DFT results

| Crystal | Symmetry | System | Functional | Electron mobility μ_e at 600 K along the second-highest-mobility axis (AMSET) [cm²/(V s)] | POP share of the total electron scattering rate at 600 K (pure crystal) [%] | Inverse electron lifetime due to polar phonons in the impurity-free crystal at 600 K [per ps] | Electron drift mobility μ computed using AMSET at a carrier density of 10¹⁹ cm⁻³ and 600 K [cm²/(V s)] | Electrical conductivity at an electron concentration of 10¹⁹ cm⁻³ and 600 K (AMSET) [S/cm] | n-type PF_max at 600 K (AMSET, best axis) [μW/(cm K²)] |
|---|---|---|---|---|---|---|---|---|---|
| MgCd2ZnSb4 | P21 | temperature: 600, carriers: electrons, doping: 19 | r2SCAN | 149 | 93 | 41.1 | 129 | 207 | 68.0 |
| MoTe2 (molybdenum telluride) | No. 166 | temperature: 600, carriers: electrons, doping: 19 | r2SCAN | 109 | 76 | 15.5 | 58 | 93 | 80.6 |
| MgHg3As16 (magnesium mercury arsenide) | No. 1 | temperature: 600, carriers: electrons, doping: 19 | r2SCAN | 36 | 94 | 77.3 | 34 | 54 | 16.5 |